DFT results

| Compound | Theory | Remark | Oxygen coverage [ML] |
|---|---|---|---|
| oxygen adsorbed on Mo(110) after dosing 30 L O2 at 400 K | kinetic Monte Carlo on the mean of r2SCAN and BEEF-vdW | - | 0.79 |
| oxygen adsorbed on a single atomic layer of rhodium on platinum (111) after a dose of 30 langmuir of O2 at 400 kelvin | kinetic Monte Carlo on BEEF-vdW (VASP) | - | 0.53 |
| oxygen on Zr(0001), after 300 L of O2 at 600 K | kinetic Monte Carlo on the mean of r2SCAN and BEEF-vdW | a bulk oxide is more stable | 1 |
| oxygen adsorbed on Pt(111) after dosing 30 L O2 at 400 K | kinetic Monte Carlo on the mean of r2SCAN and BEEF-vdW | a saddle wasn't confirmed | 0.00 |
| O on the Rh(111) surface under -2% strain following a 5 L O2 exposure at 390 K | kinetic Monte Carlo on BEEF-vdW (VASP) | - | 0.33 |
| oxygen adsorbed on a single atomic layer of rhodium on iridium (111) after a dose of 100 langmuir of O2 at 600 kelvin | kinetic Monte Carlo on the mean of r2SCAN and BEEF-vdW | - | 0.52 |
| oxygen adsorbed on a single atomic layer of palladium on platinum (111) after a dose of 1 langmuir of O2 at 700 kelvin | kinetic Monte Carlo on the mean of r2SCAN and BEEF-vdW | a saddle wasn't confirmed | 0.00 |
| oxygen on Ru(0001) at +2% strain, after 3 L of O2 at 400 K | kinetic Monte Carlo on BEEF-vdW (VASP) | - | 0.42 |